| compound | symmetry | case | theory | remark | surface energy [J/m²] |
|---|---|---|---|---|---|
| TaTi2SiC4 | #156 | (11-20) face, 6.5-Å-thick slab | AM05 | doubtful: it includes the strain energy of another functional's geometry | 2.06 |
| BaSrIrGa | R3m | (11-20) surface, 8.7 Å film | LDA | doubtful: it includes the strain energy of another functional's geometry | 0.66 |
| Fr2RbLuF6 | Fm-3m | (110) surface, 13.6 Å film | PBEsol | - | 0.23 |
| Ag-Cu compound AgCu9 | #12 | (100) face, 4.0-Å-thick slab | r2SCAN+D4 | doubtful: it includes the strain energy of another functional's geometry | 2.11 |
| TlI3 | Pnma | (010) surface, 9.3 Å film | SevenNet-l3i5 (machine-learned potential) | - | 0.02 |
| Cr-Co-Al compound CrCo5Al4 | #123 | (110) face, 6.0-Å-thick slab | PET-OMat-S (machine-learned potential) | - | 2.13 |
| W2NiB2 | Immm | (010) surface, 9.1 Å film | MACE-MPA-0 (machine-learned potential) | - | 3.44 |
| gold cobalt sulfide (AuCoS2) | #13 | (010) face, 16.6-Å-thick slab | PBEsol+U | doubtful: it includes the strain energy of another functional's geometry | 0.71 |
| RhSbO4 | #14 | (010) face, 6.9-Å-thick slab | BLYP | doubtful: it includes the strain energy of another functional's geometry | 0.93 |
| W-Ir compound WIr | #123 | (110) face, 9.7-Å-thick slab | GAM | - | 3.91 |
| Sn3GeSe4 | P2/c | (010) surface, 16.6 Å film | MACE-MPA-0 (machine-learned potential) | - | 0.16 |
| potassium lead tin selenide (K2PbSn2Se4) | #12 | (010) face, 6.2-Å-thick slab | PBEsol | - | 0.37 |
| calcium lanthanum nitride (CaLa4N4) | #87 | (001) face, 5.3-Å-thick slab | r2SCAN+SOC | doubtful: it includes the strain energy of another functional's geometry | 0.39 |
| Sr-Pd-Ni-Ga compound SrPdNiGa5 | #44 | (010) face, 14.2-Å-thick slab | PBEsol | - | 1.17 |
| magnesium zinc oxide (MgZn2O3) | #31 | (010) face, 9.6-Å-thick slab | r2SCAN | - | 1.50 |
| AgIn3 | P-6m2 | (11-20) surface, 4.8 Å film | r2SCAN | - | 0.47 |
| lanthanum zinc rhodium germanide (LaZnRhGe2) | #119 | (100) face, 8.3-Å-thick slab | BEEF-vdW | doubtful: it includes the strain energy of another functional's geometry | 1.16 |
| Ga2AlAs3 | C2 | (100) surface, 6.0 Å film | PBEsol+D3 | doubtful: it includes the strain energy of another functional's geometry | 1.01 |
| Au-Ag-In compound Au3Ag2In | #59 | (100) face, 9.6-Å-thick slab | WC | doubtful: it includes the strain energy of another functional's geometry | 1.08 |
| Sc-Co-Pd-Zn compound Sc4CoPd2Zn | #166 | (10-10) face, 6.6-Å-thick slab | r2SCAN | - | 1.56 |
| Au-Zn-Al compound Au5Zn2Al2 | #12 | (010) face, 8.7-Å-thick slab | BLYP | doubtful: it includes the strain energy of another functional's geometry | 0.45 |
| vanadium aluminum nitride (V2AlN) | #166 | (11-20) face, 4.3-Å-thick slab | HSE06 | doubtful: it includes the strain energy of another functional's geometry | 2.18 |
| Pd-Pt-Sn compound Pd2PtSn2 | #36 | (100) face, 6.5-Å-thick slab | PET-OMat-S (machine-learned potential) | - | 0.98 |
| V-Pd compound VPd7 | #139 | (100) face, 3.9-Å-thick slab | HSEsol | doubtful: it includes the strain energy of another functional's geometry | 1.75 |
| Ir-Ni compound IrNi | #141 | (001) face, 7.5-Å-thick slab | r2SCAN+rVV10 | doubtful: it includes the strain energy of another functional's geometry | 3.51 |
| tungsten titanium oxide (WTiO4) | #18 | (100) face, 9.3-Å-thick slab | MACE-MPA-0 (machine-learned potential) | - | 1.08 |
| Sc6Ru5Sn | Immm | (001) surface, 20.3 Å film | HSEsol | doubtful: it includes the strain energy of another functional's geometry | 2.53 |
| Sr2LuNbO6 double perovskite | - | (010) face, 5.8-Å-thick slab | HISS | doubtful: it includes the strain energy of another functional's geometry | 1.15 |
| Fe-Cu-Al compound FeCuAl | #129 | (100) face, 7.3-Å-thick slab | SCAN+rVV10 | doubtful: it includes the strain energy of another functional's geometry | 2.26 |
| palladium silver fluoride (PdAgF4) | #14 | (001) face, 11.2-Å-thick slab | HISS+SOC | doubtful: it includes the strain energy of another functional's geometry | 0.20 |
| lanthanum aluminum telluride (La6AlTe2) | #189 | (10-10) face, 14.9-Å-thick slab | r2SCAN | - | 0.63 |
| Au-Cu compound Au5Cu | #65 | (010) face, 12.2-Å-thick slab | HSE12s | doubtful: it includes the strain energy of another functional's geometry | 0.87 |